r2SCAN run on tetragonal LaRbF₄ (#123) finished: E_f = -4.02 eV atom⁻¹